First-principles data

- Σ13(510) grain boundary in Cu with S in hole 1 and its tight atom taken out, in a 2-fold cell: PET-MAD (a learned potential, grain ang: 15, relaxed ang: 11) segregation energy per defect -0.775 eV, excess volume 0.456 Å